Computed values

Formula & Symmetry & Theory & Plasma frequency [eV] & Rms Fermi velocity [×10⁵ m/s] & Resistivity times mean free path [×10⁻¹⁶ Ω m²] & Spin polarisation of current [%] \\
\hline
Co2TiGe & Fm-3m & r²SCAN & 2.95 & 4.57 & 26.1 & 100 \\